Formula; Space group; Case; Functional; Remark; Result; experiment
zinc-blende HgSe; -; (110) facet, 13.0 Å thick layer; GGA-PBEsol; -; E_surf 0.20 J m⁻²; -
Al3N4Y; Cm, No. 8; (010) facet, 8.2 Å thick layer; PET-OMAD-S (machine-learned potential); -; E_surf 1.29 J m⁻²; -
CrTe4Ti; C2/m, No. 12; -; rev-vdW-DF2; -; net magnetization 0.42 μB/atom; -
CaGeSi; R3m, No. 160; (11-20) facet, 7.8 Å thick layer; GGA-PBEsol; -; mean density of states in a window of roughly ±0.2 eV centred on EF 0.400 states/eV per atom; -
4H-Se2Sn; P63mc, No. 186; -; HSE; -; computed direct gap Eg,dir 1.164 eV; Se2Sn (CdI2 type, P-3m1): smallest direct gap = 1.62 eV (single crystal, 300 K, forbidden direct transitions, optical absorption edge)
demicheleite-(I) (BiIS); Pnma, No. 62; chlorine-on-sulfur substitution (Cl_S), 1 in every 8 substituted; LDA; doubtful; "net μ_spin per cell 0.000 μ_B; maximum spin magnetic moment on a single atom 0.000 μ_B"; -
tausonite (O3SrTi); -; neutral oxygen vacancy (V_O), 40 atoms/cell; GGA-PBE; -; "computed largest Eg near the Fermi energy 1.904 eV; computed HOMO-LUMO gap 0.000 eV"; undoped O3SrTi (cubic perovskite, Pm-3m): band gap = 3.2 eV
Mn2Al5; P4/mbm; -; GGA-PBEsol; -; "mean density of states in a window of roughly ±0.4 eV centred on EF 0.513 states/eV per atom; spin polarization near the Fermi level -24.00 %; maximum spin magnetic moment on a single atom 1.996 μ_B"; -
Ag3Cu; Pm-3m, No. 221; -; r²SCAN; -; V/N 15.9 Å3/atom; -
AlAsB2P2; P3m1, No. 156; (11-20) facet, 5.2 Å thick layer; HSE; doubtful: the step to a band edge, which was taken from another method's bands, may not hold here; computed band gap Eg 0.00 eV; -
orthorhombic CrO4V; Cmcm, No. 63; (110) facet, 13.9 Å thick layer; GGA-PBE; -; ionization energy 4.98 eV; -
BGaP2; P-4m2, No. 115; -; GGA-PBE; -; "computed largest Eg near the Fermi energy 0.370 eV; computed HOMO-LUMO gap 0.370 eV"; -
FeBiSbTe4; R3m; sheet, 2 layers; rev-vdW-DF2; -; "average nearest-neighbor distance ⟨dNN⟩ 2.931 Å; thickness d from the bottommost to the topmost atom 24.28 Å; avg. interlayer spacing 13.59 Å"; -
FeMoSi2; P21, No. 4; (001) facet, 4.7 Å thick layer; GGA-PBEsol; -; E_surf 2.65 J m⁻²; -
Cu3Ni; R-3m, No. 166; (11-20) facet, 4.9 Å thick layer; MACE-MPA-0 (machine-learned potential); -; E_surf 1.75 J m⁻²; -
GaInTe2; P-6m2, No. 187; neutral antisite gallium on the tellurium sublattice (Ga_Te) (next to 3 In), 32 atoms/cell; PBE+D3(BJ); doubtful; "net μ_spin per cell 0.315 μ_B; maximum spin magnetic moment on a single atom 0.021 μ_B"; -